Task: estimate the r2SCAN+rVV10 result for Ta2TiHfSe8 (space group No. 2).
Answer: crystal density 7.371 g/cc, mean nearest-neighbour (NN) spacing 2.590 Å, unit-cell parameter a 7.130 Å, lattice parameter b 7.150 Å, cell length c 7.166 Å and mean bond length at the Ti site for 6-fold coordination 2.579 Å

Task: estimate the HSE06 hybrid DFT result for a neutral As vacancy in SrPd2SiAs (space group I4mm) (25-atom cell).
Answer: DOS within ~0.4 eV of EF 0.371 states/eV per atom

Task: estimate the DFT (PBEsol) result for Ca-site Hf (Hf_Ca) (next to 12 Al, 3 Ba and 1 Ca) in Al8Ca3Ba (space group No. 156) (1 out of 9).
Answer: substitution energy E_sub 0.9 eV

Q: What does HSE06 hybrid DFT give for a two-dimensional structure of 14H-plumbous iodide (N = 3 layers)?
A: The conduction band minimum below the vacuum level is 3.6 eV.

Task: estimate the r2SCAN meta-GGA result for Al4NP2As (space group No. 25).
Answer: DOS within ~0.4 eV of EF 0.021 states/eV per atom

Task: estimate the r2SCAN meta-GGA result for Se substituting for C in 3R β-CuCNS (space group R3m) (25% Se).
Answer: unit-cell parameter a 3.815 Å, cell length c 16.55 Å, avg. dopant–NN distance 1.668 Å and per-atom volume change ΔV/V0 3.133 %

Task: estimate the r2SCAN+SOC result for In-site Ga (Ga_In) in SnIn (space group No. 187) (1 out of 18) (remark: doubtful: it includes the strain energy of another functional's geometry).
Answer: substitution energy E_sub 0.3 eV

Q: What does r2SCAN meta-GGA give for the In3Ni (100) surface (space group No. 136) (film 6.8 angstroms in thickness)?
A: The theoretical band gap is 0.0 eV.

Q: What does r2SCAN meta-GGA give for Ti-site Nb (Nb_Ti) in MoTiSi (space group No. 157) (1 out of 9)?
A: The DOS within ~0.4 eV of EF is 0.771 states/eV per atom.

Task: estimate the MS1 result for a two-dimensional structure of Ge2SeTe (space group No. 26) (N = 2 layers) (remark: doubtful).
Answer: ionisation energy 4.2 eV

Task: estimate the HSE06 hybrid DFT result for Se-site Cl (Cl_Se) (next to 2 Cu and 2 Rh) in RhCu2Se4 (space group No. 10) (1 out of 16).
Answer: substitution energy E_sub -0.6 eV

Task: estimate the DFT (PBEsol) result for a film with its surfaces parallel to the (100) planes of Al2Ni (~8 Å slab cut parallel to {100} of the tetragonal parent structure, with Ga occupying the outermost Al sites) (remark: doubtful).
Answer: DOS within ~0.2 eV of EF 0.364 states/eV per atom